HSE06 on r²SCAN geometries run on amorphous In-Ga-Zn oxide (In:Ga:Zn = 1:1:2), O atom (bonded to 2 In and 2 Zn; 3.82 Å from the defect) at an O vacancy (charge 0; the missing O was bonded to 1 In and 2 Zn; nearest metals Zn at 1.6 Å, Zn at 1.6 Å, In at 2.1 Å, Zn at 2.8 Å and In at 3.0 Å) (remark: such values missed their lab check; a learned potential made the glass) finished: ¹⁷O C_Q = 2.36 MHz
ωB97M-V/SMD//B3LYP-D4 run on the aqueous cleavage of the Hf-O bond of HfF3-OSi(OH)3 (a cluster model of a silicate of Hf) by H3PO4, 3 further explicit waters, etchant at 1 mol/L, an alternative to the lowest path found, a path on which the metal first binds the new group (remark: this method missed its lab check; the metal has fewer neighbors than in many solids, so may react far more easily than its film; the metal may hold too few waters; ωB97M-V's barriers on metals are below measured ones; forms with a further bridge, which can be much lower, were left out) finished: Gibbs free energy barrier at 25 °C (largest rise from the reactants or any preceding minimum) = 35.8 kJ/mol
r²SCAN + T-matrix run on 4H-SiC (P63mc), V on C's site, 4H polytype, quasi-cubic (k) C site, charge +3, V relaxed off the site, like an interstitial beside a vacancy (remark: not checked against measurements; the defect's scattering is probably a little low; a charged defect's resonance can depend on the cell's size) finished: lowest frequency of resonant phonon scattering, identified from phase shifts, sharp or broad = 4.6 THz
r2SCAN run on hafnium oxide (Pca21), pair made of an interstitial H atom and Ta replacing Hf, charge 0, C1 symmetry, local vibrational mode: the 3rd highest of 3 finished: wave number within the harmonic approximation = 1216 cm⁻¹, harmonic wavenumber with deuterium substituted for the hydrogen atom of the defect = 893 cm⁻¹
r²SCAN on HSE06 geometries run on aluminum nitride, Pt replacing Al, charge -1, spin 1, about Cs symmetry, nucleus: Al with 4 N at 1.85 to 1.90 Å, 3.1 Å from the atom with the most spin, mean of 2 alike finished: ²⁷Al nuclear quadrupole coupling constant (NQCC) = -4.59 MHz, atomic spin population (Voronoi partitioning) = 0.012 electrons
HSE06 run on zircon (ZrSiO4), pair made of an O vacancy and an O vacancy, charge +1, spin 1/2, about C2v symmetry, nucleus: Zr with 7 O at 2.05 to 2.25 Å, 3.7 Å from the atom with the most spin, mean of 2 alike (remark: hardly checked against measurements for such a metal; much of the isotropic part may be the PAW potential's error; the isotropic part is numerically unsure by about 3 MHz; the orbital term is left out, and may be large; the isotropic part lacks core polarization) finished: A(⁹¹Zr) principal value (smallest in magnitude) = -7.14 MHz, A(⁹¹Zr) principal value (middle in magnitude) = -11.3 MHz, zirconium-91 principal hyperfine coupling (largest in magnitude) = -25.3 MHz
r²SCAN+rVV10 run on bare Rh(111), C atom (in C3H9Si; bonded to 3 H and Si; one of 3 alike) of the adsorbed product of the step SiMe3(NMe2) → SiMe3* + NMe2*, coverage 1.01 per nm² (remark: the product may have lower forms) finished: minimum C–H bond length = 1.09 Å, max. C-H bond distance = 1.10 Å, carbon–silicon bond length = 1.89 Å, height h above the top non-H atom of the adsorbate-free slab = 3.1 Å
RPBE//rev-vdW-DF2 run on surface reaction CHCNH* → CHCN* + H* over θ-CuAl2(101) (Al/Cu termination) (remark: not checked against measurements) finished: reaction energy E_rxn, non-interacting separate adsorbates = -0.50 eV